compound  functional  remark  result
the reaction CH2CH* → CH2* + CH* on Ru(10-11)  RPBE//rev-vdW-DF2  -  intrinsic activation energy of the surface step, from the adsorbed reactant 0.81 eV
reaction MoH2(EtCp)2* → MoH2(cyclo[C(CHCH3)CHCHCHCH])(EtCp)* + H* on Mo(110)  rev-vdW-DF2  this method missed its lab check; it probably has a faster way to split  intrinsic activation energy of the surface step, from the adsorbed reactant 0.30 eV; TS energy vs. gas-phase reactant -4.47 eV